Simulation summary

According to HISS, a •Si≡C_3 centre near the polar-face 4H-SiC/SiO₂ interface (0.8 Å into the 4H-SiC from interface 1, the Si face, (0001), of 4H-SiC against SiO2, total charge 0, reaction: among the atoms of Si-H + H2S, a step that breaks Si-H and S-H and forms Si-H, Si-S and O-H) (remark: one path at one site in one model; not checked against measurements) has an E(initial) w.r.t. isolated passivated site (q = 0) + gas-phase H₂S of 0.84 eV and a final-state energy relative to the isolated neutral passivated site and gas-phase H₂S of 1.88 eV.